Computed values

With DFT-LDA, we obtain for BaCo2Si [P63/mmc] a density of states N(E) averaged over approximately EF ± 0.2 eV of 1.200 states/eV per atom, a spin polarisation in the vicinity of the Fermi level of -47.34 %, a largest local magnetic moment (spin contribution) of 0.595 Bohr magnetons, a magnetocrystalline anisotropy K per atom (K > 0 for an easy axis) of -0.024 meV atom⁻¹, a uniaxial magnetocrystalline anisotropy constant Ku (positive for easy axis) of -0.203 MJ/m³ and an orbital magnetic moment μL of the most magnetic species of 0.027 Bohr magnetons. With PET-MAD-S 1.6 (machine-learned potential), we obtain for tetragonal Sc4AlInSi4 [P4/m] ([110]–[001] shear strain: +4.5%) a strain energy per atom of 7.645 meV atom⁻¹ and a shearing stress of 3.028 GPa.